1. Ge14Si17P (Pm): DFT (r2SCAN) average QTAIM atomic volume of Ge 22.8 Å^3, average QTAIM atomic volume of Si 19.3 Å^3, average QTAIM atomic volume of P 26.6 Å^3
2. NbPOCl8 (Pnma): r2SCAN+rVV10 average QTAIM atomic volume of Nb 10.6 Å^3, average QTAIM atomic volume of P 4.9 Å^3, average QTAIM atomic volume of O 16.0 Å^3, average QTAIM atomic volume of Cl 31.1 Å^3
3. Zr4Fe3Rh (Pmmm): DFT (r2SCAN) average QTAIM atomic volume of Zr 14.4 Å^3, average QTAIM atomic volume of Fe 18.3 Å^3, average QTAIM atomic volume of Rh 22.2 Å^3
4. Ba13Ca2 (P-1): DFT (r2SCAN) average QTAIM atomic volume of Ba 60.7 Å^3, average QTAIM atomic volume of Ca 78.2 Å^3
5. Ba2AgBiO6 (Fm-3m): DFT (r2SCAN) average QTAIM atomic volume of Ag 11.9 Å^3, average QTAIM atomic volume of Ba 22.8 Å^3, average QTAIM atomic volume of Bi 12.3 Å^3, average QTAIM atomic volume of O 13.3 Å^3
6. Li2C2O4 (lithium oxalate) (P21/c): DFT (r2SCAN) average QTAIM atomic volume of Li 3.2 Å^3, average QTAIM atomic volume of C 4.3 Å^3, average QTAIM atomic volume of O 15.5 Å^3
7. TlPbSnBr6 (P-31c): r2SCAN+rVV10 average QTAIM atomic volume of Tl 32.4 Å^3, average QTAIM atomic volume of Pb 25.7 Å^3, average QTAIM atomic volume of Sn 18.7 Å^3, average QTAIM atomic volume of Br 40.7 Å^3
8. Zr6TaRh5 (Immm): DFT (r2SCAN) average QTAIM atomic volume of Zr 14.0 Å^3, average QTAIM atomic volume of Ta 21.4 Å^3, average QTAIM atomic volume of Rh 22.0 Å^3
9. Sr6Ag2O (P21/c): DFT (r2SCAN) average QTAIM atomic volume of Sr 27.8 Å^3, average QTAIM atomic volume of Ag 62.1 Å^3, average QTAIM atomic volume of O 19.3 Å^3
10. La2Pt7Al12 (P-6): DFT (r2SCAN) average QTAIM atomic volume of La 21.2 Å^3, average QTAIM atomic volume of Pt 33.5 Å^3, average QTAIM atomic volume of Al 7.1 Å^3
11. KHSe3 (P-1): r2SCAN+rVV10 average QTAIM atomic volume of K 21.5 Å^3, average QTAIM atomic volume of H 8.7 Å^3, average QTAIM atomic volume of Se 33.5 Å^3
12. Pd14GaSn (P4/mmm): DFT (r2SCAN) average QTAIM atomic volume of Pd 15.4 Å^3, average QTAIM atomic volume of Ga 11.9 Å^3, average QTAIM atomic volume of Sn 14.5 Å^3
13. PbLa3I3 (I4132): r2SCAN+rVV10 average QTAIM atomic volume of Pb 45.3 Å^3, average QTAIM atomic volume of La 26.1 Å^3, average QTAIM atomic volume of I 48.5 Å^3
14. Y3ScAl8 (R3m): DFT (r2SCAN) average QTAIM atomic volume of Y 16.9 Å^3, average QTAIM atomic volume of Sc 13.5 Å^3, average QTAIM atomic volume of Al 21.4 Å^3
15. EuGa2O(BO3)2 (C2): DFT (r2SCAN) average QTAIM atomic volume of Eu 18.3 Å^3, average QTAIM atomic volume of Ga 9.2 Å^3, average QTAIM atomic volume of B 1.7 Å^3, average QTAIM atomic volume of O 17.0 Å^3
16. Fe2TiO5 (ferric titanate) (P1): r2SCAN+U average QTAIM atomic volume of Fe 8.0 Å^3, average QTAIM atomic volume of Ti 7.0 Å^3, average QTAIM atomic volume of O 13.7 Å^3
17. KNa2H3 (P-3m1): DFT (r2SCAN) average QTAIM atomic volume of K 21.4 Å^3, average QTAIM atomic volume of Na 10.4 Å^3, average QTAIM atomic volume of H 18.8 Å^3
18. Ti5NbFe6 (Immm): DFT (r2SCAN) average QTAIM atomic volume of Ti 10.2 Å^3, average QTAIM atomic volume of Nb 14.7 Å^3, average QTAIM atomic volume of Fe 16.5 Å^3
19. Ag2Ga2TeS3 (C2): DFT (r2SCAN) average QTAIM atomic volume of Ag 22.4 Å^3, average QTAIM atomic volume of Ga 13.8 Å^3, average QTAIM atomic volume of Te 36.6 Å^3, average QTAIM atomic volume of S 26.4 Å^3
20. Tl2CdMnF6 (Fm-3m): r2SCAN+U average QTAIM atomic volume of Tl 27.1 Å^3, average QTAIM atomic volume of Cd 13.6 Å^3, average QTAIM atomic volume of Mn 9.5 Å^3, average QTAIM atomic volume of F 14.0 Å^3
21. PdAgZn2 (P2/m): DFT (r2SCAN) average QTAIM atomic volume of Pd 17.2 Å^3, average QTAIM atomic volume of Ag 17.4 Å^3, average QTAIM atomic volume of Zn 12.2 Å^3
22. V5Ru4Pt (P4/mmm): DFT (r2SCAN) average QTAIM atomic volume of V 9.6 Å^3, average QTAIM atomic volume of Ru 17.4 Å^3, average QTAIM atomic volume of Pt 20.5 Å^3
23. AcNiTcO6 (P312): r2SCAN+U average QTAIM atomic volume of Ni 8.5 Å^3, average QTAIM atomic volume of Ac 22.5 Å^3, average QTAIM atomic volume of Tc 8.4 Å^3, average QTAIM atomic volume of O 14.0 Å^3
24. C12H14O4Zn (Cc): r2SCAN+rVV10 average QTAIM atomic volume of Zn 11.0 Å^3, average QTAIM atomic volume of H 6.8 Å^3, average QTAIM atomic volume of C 6.9 Å^3, average QTAIM atomic volume of O 16.5 Å^3
25. C18H28N2O9 (C2): r2SCAN+rVV10 average QTAIM atomic volume of C 10.0 Å^3, average QTAIM atomic volume of H 4.7 Å^3, average QTAIM atomic volume of O 16.2 Å^3, average QTAIM atomic volume of N 11.6 Å^3
26. ordered ZnIn0.5Ga4.5 (P6/mmm): DFT (r2SCAN) average QTAIM atomic volume of Zn 15.1 Å^3, average QTAIM atomic volume of In 26.1 Å^3, average QTAIM atomic volume of Ga 19.0 Å^3
27. Ca6Au5In (Cmmm): DFT (r2SCAN) average QTAIM atomic volume of Ca 14.0 Å^3, average QTAIM atomic volume of Au 34.6 Å^3, average QTAIM atomic volume of In 33.7 Å^3
28. Gd16Ir4In4O (F-43m): DFT (r2SCAN) average QTAIM atomic volume of Gd 22.6 Å^3, average QTAIM atomic volume of Ir 33.9 Å^3, average QTAIM atomic volume of In 34.0 Å^3, average QTAIM atomic volume of O 13.6 Å^3
29. CsMgInCl6 (P312): r2SCAN+rVV10 average QTAIM atomic volume of Cs 38.7 Å^3, average QTAIM atomic volume of Mg 5.5 Å^3, average QTAIM atomic volume of In 13.5 Å^3, average QTAIM atomic volume of Cl 32.6 Å^3
30. Ti4SiAsN2 (P-6m2): DFT (r2SCAN) average QTAIM atomic volume of Ti 9.1 Å^3, average QTAIM atomic volume of Si 20.9 Å^3, average QTAIM atomic volume of As 20.0 Å^3, average QTAIM atomic volume of N 11.7 Å^3
31. Ca4PbSn (P4/mmm): DFT (r2SCAN) average QTAIM atomic volume of Ca 18.1 Å^3, average QTAIM atomic volume of Pb 72.5 Å^3, average QTAIM atomic volume of Sn 71.7 Å^3
32. CuCm2O4 (I4/mmm): r2SCAN+U average QTAIM atomic volume of Cu 11.7 Å^3, mean Bader volume per curium atom 16.5 Å^3, average QTAIM atomic volume of O 12.2 Å^3